First-principles data

hybrid DFT (HSE06) predicts that an O vacancy with added 2 H near the interface of amorphous Al2O3 on amorphous SiO2 (2.6 Å into the amorphous Al2O3 from interface 1) (remark: one site in one model; the passivant doesn't stay bonded at the defect; not checked against measurements) has an energy released on binding 2 free H atoms at constant charge +1 of 3.86 eV.
HISS gives O-deficient site (V_O) with 2 H added, close to the monoclinic HfO₂(001)/a-SiO₂ interface (0.7 Å into the monoclinic HfO2 from interface 1) (remark: one site in one model; the passivant doesn't stay bonded at the defect; a nearby site is lower; a lower state of another sort isn't counted; its depth differs with its charge; not checked against measurements) a binding energy (positive if bound) relative to 2 free H atoms (Fermi level at the VBM of monoclinic HfO2) of 10.77 eV.
HISS predicts that a V_O carrying 2 extra H atoms near the amorphous Al₂O₃/single-layer WSe₂ interface (1.7 Å into the amorphous Al2O3 from interface 1) (remark: one site in one model; a lower structure may be missing; includes a wider rearrangement of the stack; not checked against measurements) has an energy released on binding 2 free H atoms at constant charge +2 of 6.26 eV and a binding energy (positive if bound) relative to 2 free H atoms (Fermi level at the VBM of monolayer WSe2) of 6.26 eV.
HISS gives a Ga vacancy with added 2 H near the interface of Si3N4 on the polar faces of Al0.25Ga0.75N (3.2 Å into the Al0.25Ga0.75N from interface 1, the metal face, (0001), of Al0.25Ga0.75N against Si3N4) (remark: one site in one model; not checked against measurements) an energy released on binding 2 free H atoms at constant charge 0 of 9.73 eV, an energy released on binding 2 free H atoms at constant charge -1 of 9.81 eV, a binding energy of 2 H atoms with respect to free atoms, positive for bound, Fermi level at the middle of the Al₀.₂₅Ga₀.₇₅N band gap of 9.81 eV and a binding energy relative to 2 free H atoms (positive if bound), Fermi level at the CBM of Al₀.₂₅Ga₀.₇₅N of 5.91 eV.